DFT results

Calculations on CdSe2O5 [C2/c] with GGA-PBEsol yield a formation enthalpy of -0.95 eV atom⁻¹. In experiments on CdSe2O5 (phase not stated), the formation enthalpy is -827.7 kJ/mol (298 K, approximate, derived from dissolution enthalpy, acid solution calorimetry).

With HSE06 hybrid DFT, we obtain for CdI2-type FeBr2 (remark: doubtful: the run may have ended in a false, metastable or unconverged electronic or spin state) a largest local spin magnetic moment μ_spin of 3.634 Bohr magnetons. When FeBr2 (P-3m1) is measured, the ordered moment is 4.4 μB (hexagonal, for Fe, neutron diffraction).

With HSE06 hybrid DFT, we obtain for scandium phosphide (ScP) [P63/mmc] a calculated band gap of 0.00 eV. Measurements on ScP (Fm-3m) find a band gap of 1.1 eV (p to d gap).

With GGA-PBEsol, we obtain for CaMgAsI [Pmm2] an effective mass of electrons of 0.20 m_0.